Computed values

We ran HSE06 hybrid DFT on KTl2Ag3S3 in R-3c and found that its calculated minimum direct band gap is 1.33 eV. When TlAgCdSe2 in Pnma is calculated with HSE06 hybrid DFT, the calculated minimum direct band gap is 1.55 eV. We ran HSEsol on ordered Ba0.5Sr0.5I2 in Pca21 and found that its calculated minimum direct band gap is 4.82 eV and its mass per unit volume is 4.70 g/cc. When LiHgMoO4 in P-1 is calculated with HSE06 hybrid DFT, the calculated minimum direct band gap is 3.68 eV. When CsPd2AuSe4 in Cmmm is calculated with HSE06 hybrid DFT, the calculated minimum direct band gap is 1.31 eV. We ran HSEsol on cubic antiperovskite Mg3AsN and found that its calculated minimum direct band gap is 2.29 eV, its mass per unit volume is 3.68 g/cc and its decomposition energy (negative if stable) is -68 meV atom⁻¹. When AgCoF3 in R-3 is calculated with r²SCAN+U, the calculated minimum direct band gap is 1.95 eV. We ran HSE06 hybrid DFT on RbNaZrF6 in P4/nmm and found that its calculated minimum direct band gap is 9.16 eV. When NaLi(N3)2 in C2/m is calculated with HSE06 hybrid DFT, the calculated minimum direct band gap is 5.47 eV. When ordered ZrI1.5Br0.5 in Cm is calculated with r²SCANh, the calculated minimum direct band gap is 0.92 eV and the mass per unit volume is 5.48 g/cc. When CuMn2Ge2O6(OH)4 in P21/c is calculated with PBE0, the calculated minimum direct band gap is 4.19 eV and the mass per unit volume is 4.72 g/cc. When LiMgAlF6 in R3 is calculated with HSE06 hybrid DFT, the calculated minimum direct band gap is 10.28 eV. When NaAg2PS4 in I222 is calculated with HSE06 hybrid DFT, the calculated minimum direct band gap is 1.87 eV. We ran HSE06 hybrid DFT on tetragonal perovskite strontium zirconium oxide and found that its calculated minimum direct band gap is 5.29 eV. We ran HSE06 hybrid DFT on Na2Ni2Pd3S6 in Immm and found that its calculated minimum direct band gap is 1.37 eV. When CrO(OH) in Pnma is calculated with r²SCAN+U, the calculated minimum direct band gap is 2.55 eV. We ran HSE06 hybrid DFT on Rb2Li2SiO4 in P-1 and found that its calculated minimum direct band gap is 5.82 eV. We ran HSE06 hybrid DFT on LiSrLaF6 in P3 and found that its calculated minimum direct band gap is 9.79 eV. When K2PdBr5 in P4/mmm is calculated with HSE06 hybrid DFT, the calculated minimum direct band gap is 0.89 eV. We ran HSE06 hybrid DFT on Mn3Fe2Se6 in C2 and found that its calculated minimum direct band gap is 1.87 eV. We ran HSE06 hybrid DFT on Li2ZnTiO4 in I-4 and found that its calculated minimum direct band gap is 6.47 eV, its mass per unit volume is 3.54 g/cc and its decomposition energy (negative if stable) is 30 meV atom⁻¹. Experimentally, PbF2 (CaF2 type, Fm-3m) has a band gap of 5.0 eV (approximate). When α-PbF2 in Pnma is calculated with HSE06 hybrid DFT, the calculated minimum direct band gap is 5.36 eV. When Tl2SeO3 in Cmc21 is calculated with HSE06 hybrid DFT, the calculated minimum direct band gap is 3.27 eV. When SrCu2ZnO4 in I4mm is calculated with HSE06 hybrid DFT, the calculated minimum direct band gap is 2.29 eV.